ScBiO4 (space group P2/c, no. 13) by MACE-MPA-0+D3(BJ) (machine-learned potential) (remark: without LO-TO splitting) -> top optical phonon 613 cm-1
MgZrPtPd (space group F-43m, no. 216), Zn_Mg center, site fraction 1/8 by OFR2 (remark: doubtful: it includes the strain energy of another functional's geometry) -> substitution energy 0.35 eV